Simulation summary

PBEsol predicts that cubic ZrAu2Ga (No. 225) has a second-order elastic constant C11 of 146.7 GPa, a second-order elastic constant C12 of 147.0 GPa and a second-order elastic constant C44 of 35.13 GPa.
PET-OMAD-S (machine-learned potential) gives tetragonal MgZn2SnSe4 (No. 121) (remark: doubtful: the cell is unstable against strain in DFT) a second-order elastic constant C11 of 50.93 GPa, a second-order elastic constant C12 of 43.98 GPa, a second-order elastic constant C13 of 43.68 GPa, a second-order elastic constant C33 of 62.26 GPa and a second-order elastic constant C44 of -13.41 GPa.
PBEsol predicts that rhombohedral BaVF6 (No. 148) (remark: doubtful: the cell is unstable against strain in DFT) has a second-order elastic constant C11 of 70.28 GPa, a second-order elastic constant C12 of 51.83 GPa, a second-order elastic constant C13 of 28.28 GPa, a second-order elastic constant C33 of 111.4 GPa and a second-order elastic constant C44 of -2.86 GPa.
SevenNet-0 (machine-learned potential) gives tetragonal WIr2In (No. 123) a second-order elastic constant C11 of 269.3 GPa, a second-order elastic constant C12 of 196.5 GPa, a second-order elastic constant C13 of 134.3 GPa, a second-order elastic constant C33 of 190.9 GPa and a second-order elastic constant C44 of -18.26 GPa.
MACE-MPA-0 (machine-learned potential) predicts that Ba3FeSb2O6 (P-3m1) (remark: not the ground state) has a second-order elastic constant C11 of 77.93 GPa, a second-order elastic constant C12 of 79.90 GPa, a second-order elastic constant C13 of 38.61 GPa, a second-order elastic constant C33 of 131.0 GPa and a second-order elastic constant C44 of -2.75 GPa.
MACE-MPA-0 (machine-learned potential) predicts that La3Rh9B2Ge (P-3m1) has a second-order elastic constant C11 of 156.8 GPa, a second-order elastic constant C12 of 124.4 GPa, a second-order elastic constant C13 of 140.3 GPa, a second-order elastic constant C33 of 155.1 GPa and a second-order elastic constant C44 of 49.94 GPa.
PET-OMat-S (machine-learned potential) gives tetragonal MnTe4 (No. 124) (remark: not the ground state) a second-order elastic constant C11 of 59.07 GPa, a second-order elastic constant C12 of 13.57 GPa, a second-order elastic constant C13 of 11.89 GPa, a second-order elastic constant C33 of 93.64 GPa, a second-order elastic constant C44 of -1.98 GPa and a highest Γ-point phonon frequency of the simulation cell of 171.1 cm⁻¹.
PET-OMat-S (machine-learned potential) predicts that TiNb2Mo (F-43m) has a second-order elastic constant C11 of 215.3 GPa, a second-order elastic constant C12 of 142.2 GPa and a second-order elastic constant C44 of -2.91 GPa.
MACE-MPA-0 (machine-learned potential) predicts that TiVC (I-42d) has a second-order elastic constant C11 of 402.9 GPa, a second-order elastic constant C12 of 117.2 GPa, a second-order elastic constant C13 of 157.7 GPa, a second-order elastic constant C33 of 407.5 GPa and a second-order elastic constant C44 of 101.9 GPa.
PET-OMat-S (machine-learned potential) predicts that Sc2IrAl (P4/mmm) has a second-order elastic constant C11 of 131.4 GPa, a second-order elastic constant C12 of 132.5 GPa, a second-order elastic constant C13 of 76.18 GPa, a second-order elastic constant C33 of 133.5 GPa and a second-order elastic constant C44 of 84.37 GPa.
PET-OMAD-S (machine-learned potential) gives BaGa2Ge2 (P-3m1) (remark: doubtful: the cell is unstable against strain in DFT) a second-order elastic constant C11 of 80.66 GPa, a second-order elastic constant C12 of 24.80 GPa, a second-order elastic constant C13 of 35.89 GPa, a second-order elastic constant C33 of 75.04 GPa and a second-order elastic constant C44 of -9.99 GPa.
SevenNet-0 (machine-learned potential) predicts that hexagonal Co2Ni2InSb (No. 187) (remark: not the ground state) has a second-order elastic constant C11 of 145.9 GPa, a second-order elastic constant C12 of 167.1 GPa, a second-order elastic constant C13 of 92.39 GPa, a second-order elastic constant C33 of 262.0 GPa and a second-order elastic constant C44 of -8.97 GPa.